Calculated properties

Calculations on orthorhombic SnZn₅Ca₆(100) in Immm, orthorhombic (7.7 Å film) with DFT (LDA) yield a density of electronic states g(E) within roughly 0.2 eV on either side of the Fermi level of 0.697 states/eV per atom.

Calculations on the (11-20) surface of RuNi3Cu2 in P3m1 (7.6 Å film) with DFT-r2SCAN yield a density of electronic states g(E) within roughly 0.2 eV on either side of the Fermi level of 0.832 states/eV per atom, a spin polarization near E_F of -37.95 % and a maximum site-projected spin moment of 1.513 μ_B.